{"compound": "rhombohedral B₂AsSb", "space_group": "R3m, #160", "system": "(11-20) slab, t_film = 7.1 Å", "method": "DFT (LDA)", "valence band maximum below the vacuum level [eV]": 5.21}
{"compound": "B1 rubidium fluoride", "system": "(001) slab, t_film = 8.6 Å", "method": "DFT-PBE", "valence band maximum below the vacuum level [eV]": 5.70}